Calculated properties

Formula & Space group & Theory & Remark & Result \\
\hline
Ac$_{3}$NCl$_{6}$ & P$\bar{1}$ & r²SCAN+rVV10 & - & mean Bader basin volume (Ac) 23.8 Å³; mean Bader basin volume (N) 17.6 Å³; mean Bader basin volume (Cl) 31.4 Å³ \\
RhV$_{8}$ & I4/mmm & r2SCAN & - & hydrostatic bulk modulus 205 GPa \\
Y$_{13}$La$_{3}$O$_{24}$ & P1 & r2SCAN & - & energy above hull 16 meV/atom; cohesive energy 7.16 eV/atom; density 5.22 g/cm³ \\
WTaTlO$_{6}$ & Ima2 & r²SCAN shifted to the HSE06 gap & - & refractive index at 589 nm (along a) 2.27; refractive index at 589 nm (along b) 2.23; refractive index at 589 nm (along c) 2.18 \\
β-ReCl$_{4}$ & - & r²SCAN+rVV10 shifted to the HSE06 gap & - & refractive index at long wavelengths 2.28; electronic permittivity 5.20; refractive index at 589 nm 2.50; birefringence at long wavelengths 0.340; birefringence at 589 nm 0.517; onset of direct absorption at 1 per μm 2.42 eV \\
C9H14Br5Cu2N & P-1 & r²SCAN+rVV10 & - & electron density of states mass 8.4 m_e; effective density of conduction states at 300 K 6.2e+20 per cm³; distance to the next conduction band of its spin 0.25 eV; hole mass 6.7 m_e; hole density of states mass 12 m_e; effective density of valence states at 300 K 1e+21 per cm³ \\
C$_{8}$H$_{20}$Cl$_{2}$CoN$_{4}$O$_{4}$ & P$\bar{1}$ & r²SCAN+rVV10 shifted to the HSE06 gap & - & onset of direct absorption at 1 per μm 5.48 eV; computed onset above band gap 1.25 eV; onset of direct absorption at 10 per μm 5.63 eV; direct absorption at 589 nm 0.00 per μm; efficiency of an ideal solar cell 0.5 μm thick by direct absorption 0.0 % \\
NbI$_{3}$ & C2/m & r²SCAN+rVV10 shifted to the HSE06 gap & - & refractive index at long wavelengths 2.74; electronic permittivity 7.52; refractive index at 589 nm 2.86; birefringence at long wavelengths 0.537; birefringence at 589 nm 1.751; onset of direct absorption at 1 per μm 1.11 eV \\
GaRu$_{2}$ & I4/mmm & r2SCAN & - & quadrupole coupling size (Ga) 31.1 MHz; highest NQR line (Ga) 15.6 MHz \\
AlTb$_{3}$ & Pm$\bar{3}$m & r2SCAN & - & mean Bader charge (Tb) 0.63 e; mean Bader charge (Al) -1.89 e \\
SnNa$_{6}$Cl$_{8}$ & Fm$\bar{3}$m & r²SCAN+rVV10 & - & computed least direct gap with spin-orbit coupling 3.85 eV \\
Dy3Ir4Ge13 & Pm-3n & r2SCAN & - & electrons per atom (filled shells, Ge 4p) 2.6; band centre from the Fermi level (filled shells, Ge 4p) -3.78 eV \\
Zn$_{2}$PdBa$_{8}$ & C2/m & r2SCAN & - & states at the Fermi level 0.84 per eV per atom \\
CuPd$_{5}$Y$_{6}$ & Cmmm & r2SCAN & - & width of hyperbolic range 0.00 eV; mean interband ε2 from 800 to 2500 nm 10 \\
BiLaO$_{2}$Cl$_{2}$ & P4mm & r2SCAN & - & electron mass (in the ab plane) 0.34 m_e; electron mass (along c) 0.39 m_e \\
Al$_{4}$PdIrBa$_{2}$ & Amm2 & r2SCAN & - & bulk modulus 58 GPa \\
GaIrLaN & P4/nmm & r2SCAN & metallic, and in good metals electrons carry most of the heat & bulk over shear modulus 3.11; longitudinal sound speed 4.52 km/s; transverse sound speed 2.14 km/s; mean sound speed 2.41 km/s; Debye temperature 277 K; minimum lattice thermal conductivity 0.73 W/(m K) \\
CaAgSn2 & Cmcm & r2SCAN & - & reflectance (450 nm) 51 %; reflectance (550 nm) 47 %; reflectance (633 nm) 50 %; reflectance (650 nm) 51 % \\
AgLa$_{3}$N$_{3}$ & P4/mmm & r2SCAN & - & nearest neighbours (Ag–N) 2.12 Å; nearest neighbours (La–N) 2.48 Å \\
CrCaNaCl$_{6}$ & P$\bar{3}$1c & r²SCAN+U+rVV10 & - & magnetisation 0.16 T \\
SnAg$_{2}$Te$_{2}$ & Pm & r²SCAN+rVV10 & - & distance to the next valence band 0.04 eV \\
C10H24AlN3 & P-1 & HSE06 & - & computed band gap 5.59 eV \\
Cs$_{3}$SbBr$_{6}$ & P4$_{2}$/m & r²SCAN+rVV10 & - & electrons per atom (filled shells, Cs 5p) 6.0; band centre from the valence band top (filled shells, Cs 5p) -7.30 eV; electrons per atom (filled shells, Sb 5s) 2.0; band centre from the valence band top (filled shells, Sb 5s) -7.39 eV; electrons per atom (filled shells, Sb 5p) 2.1; electrons per atom (filled shells, Br 4p) 5.6 \\
TiZr$_{2}$Hf & I$\bar{4}$m2 & r2SCAN & - & log moment slope with log volume 9.42; hydrostatic bulk modulus 91.0 GPa \\
RhFr$_{4}$O$_{4}$ & C2/m & r²SCAN+rVV10 & - & electrons per atom (filled shells, Rh 4d) 7.0; band centre from the valence band top (filled shells, Rh 4d) -3.23 eV; electrons per atom (filled shells, O 2p) 5.1; band centre from the valence band top (filled shells, O 2p) -2.03 eV \\
Ba$_{2}$LiSi$_{3}$ & Fddd & r2SCAN & - & hole mass (along b) 1.6 m_e; hole mass (along c) 2.0 m_e; hole mass (along a) 3.2 m_e \\
Ru$_{2}$Ta$_{2}$La & I4/mmm & r2SCAN & - & energy of formation -0.29 eV/atom \\
Sr2PbHfO6 & P21/c & r2SCAN & - & mean Bader charge (Sr) 1.63 e; mean Bader charge (Pb) 2.15 e; mean Bader charge (Hf) 2.68 e; mean Bader charge (O) -1.35 e \\
SnCsIBr$_{2}$ perovskite & P4/mmm & r²SCAN+rVV10 & - & field gradient Vzz (Cs) 1.09 ×10²¹ V/m²; field gradient's asymmetry (Cs) 0.00; quadrupole coupling size (Cs) 0.090 MHz; highest NQR line (Cs) 0.019 MHz; field gradient Vzz (Sn) -1.81 ×10²¹ V/m²; field gradient's asymmetry (Sn) 0.00 \\
AuPd$_{2}$Zr$_{2}$ & Cmcm & r2SCAN & - & colour CIELAB (L*) 71; colour CIELAB (a*) 3; colour CIELAB (b*) 2; colour CIELAB (C*) 4 \\
Hf6Fe16Si7 & Fm-3m & r2SCAN & - & computed band gap 0.00 eV \\
Ga$_{2}$TlLiCl$_{8}$ & R$\bar{3}$ & r²SCAN+rVV10 shifted to the HSE06 gap & - & refractive index at 589 nm (across c) 1.84; refractive index at 589 nm (along c) 1.83 \\